At the ωB97M-V//ωB97X-D3(BJ) level, the gas-phase dissociation Si(OMe)2(OtBu)⁺ → Si(OMe)(OtBu)⁺ + OCH3 (remark: not checked against measurements) shows a dissociation energy at 0 K of 5.22 eV.

At the ωB97M-V//ωB97X-D3(BJ) level, the gas-phase dissociation Mo(MeCp)(CO)(NO)⁻ → Mo(MeCp)(CO) + NO⁻ (remark: not checked against measurements; a ground state's spin is unsure) shows a dissociation energy at 0 K of 4.37 eV.

According to ωB97M-V//ωB97X-D3(BJ), loss of Br⁻ from gaseous BBr₂⁻ to give BBr (remark: not checked against measurements) has a dissociation energy at 0 K of 1.08 eV.

According to ωB97M-V//ωB97X-D3(BJ), the Se⁻ + O dissociation channel of gas-phase SeO⁻ (remark: not checked against measurements) has a dissociation energy at 0 K of 3.73 eV.

According to ωB97M-V//ωB97X-D3(BJ), cleavage of free Ni(CO)(PF₃)⁺ into Ni(PF₃) and CO with the charge remaining on Ni(PF₃) (remark: not checked against measurements; far from the other functionals; the double hybrid and the other functionals disagree) has a dissociation energy at 0 K of 1.50 eV.

According to ωB97M-V//ωB97X-D3(BJ), the gas-phase dissociation InMe3(NCMe)⁺ → InMe3⁺ + MeCN (NCMe: acetonitrile) (remark: not checked against measurements) has a dissociation energy at 0 K of 1.30 eV.

At the ωB97M-V//ωB97X-D3(BJ) level, the gas-phase dissociation Mo(CO)(PF3)⁺ → Mo(CO) + PF3⁺ (remark: not checked against measurements; a ground state's spin is unsure) shows a dissociation energy at 0 K of 6.18 eV.

At the ωB97M-V//ωB97X-D3(BJ) level, the gas-phase dissociation PdMe2⁺ → PdMe + CH3⁺ (remark: not checked against measurements) shows a dissociation energy at 0 K of 3.57 eV.

At the ωB97M-V//ωB97X-D3(BJ) level, the gas-phase dissociation MoF5(NHtBu)⁻ → MoF5 + NHtBu⁻ (remark: not checked against measurements) shows a dissociation energy at 0 K of 4.92 eV.

According to ωB97M-V//ωB97X-D3(BJ), the dissociation of gaseous Ni(O₂CH)₂⁻ into Ni(O₂CH) and O₂CH⁻ (remark: not checked against measurements) has a dissociation energy at 0 K of 2.63 eV.

According to ωB97M-V//ωB97X-D3(BJ), the gas-phase dissociation TiCp(OMe)3⁻ → TiCp(OMe)2⁻ + OCH3 (remark: not checked against measurements; a ground state's spin is unsure) has a dissociation energy at 0 K of 4.09 eV.

According to ωB97M-V//ωB97X-D3(BJ), the gas-phase dissociation RhCp(SMe2)⁺ → Rh(SMe2)⁺ + Cp (remark: not checked against measurements) has a dissociation energy at 0 K of 3.46 eV.

According to ωB97M-V//ωB97X-D3(BJ), the dissociation of gaseous BF₂I⁺ into BFI and F⁺ (remark: not checked against measurements) has a dissociation energy at 0 K of 14.48 eV.

At the ωB97M-V//ωB97X-D3(BJ) level, the gas-phase dissociation ZrCl3(OCH2CF3)⁻ → ZrCl3 + OCH2CF3⁻ (remark: not checked against measurements) shows a dissociation energy at 0 K of 3.87 eV.

At the ωB97M-V//ωB97X-D3(BJ) level, SbF₃⁺ → SbF₂⁺ + F (gas phase) (remark: not checked against measurements) shows a dissociation energy at 0 K of 1.58 eV.

At the ωB97M-V//ωB97X-D3(BJ) level, the gas-phase dissociation SnMeF3⁺ → SnF3⁺ + CH3 (remark: not checked against measurements) shows a dissociation energy at 0 K of 1.67 eV.

According to ωB97M-V//ωB97X-D3(BJ), the gas-phase dissociation Hf(MeCp)2Me⁺ → Hf(MeCp)2⁺ + CH3 (remark: not checked against measurements) has a dissociation energy at 0 K of 3.01 eV.

According to ωB97M-V//ωB97X-D3(BJ), the gas-phase dissociation GaMe2(GeH3)⁺ → GaMe2 + GeH3⁺ (remark: not checked against measurements) has a dissociation energy at 0 K of 2.62 eV.

According to ωB97M-V//ωB97X-D3(BJ), gas-phase fragmentation of the CFClBrI⁻ anion to CFClI⁻ and atomic bromine (remark: not checked against measurements) has a dissociation energy at 0 K of 1.76 eV.

At the ωB97M-V//ωB97X-D3(BJ) level, the gas-phase dissociation AlH2(SiMe3)⁺ → AlH2 + SiMe3⁺ (remark: not checked against measurements) shows a dissociation energy at 0 K of 1.09 eV.

At the ωB97M-V//ωB97X-D3(BJ) level, the gas-phase dissociation GeH2(NHMe2)⁻ (in loosely held pieces) → GeH(NHMe2) + H⁻ (remark: not checked against measurements) shows a dissociation energy at 0 K of 2.44 eV.

At the ωB97M-V//ωB97X-D3(BJ) level, the dissociation of gaseous SiCl₂Br⁺ into SiCl₂ and Br⁺ (remark: not checked against measurements) shows a dissociation energy at 0 K of 5.97 eV.

According to ωB97M-V//ωB97X-D3(BJ), the gas-phase dissociation BHCl⁺ → BCl + H⁺ (remark: not checked against measurements) has a dissociation energy at 0 K of 8.62 eV.

According to ωB97M-V//ωB97X-D3(BJ), the gas-phase dissociation AlMe3(NHMe2)⁺ → AlMe2(NHMe2) + CH3⁺ (remark: not checked against measurements) has a dissociation energy at 0 K of 5.70 eV.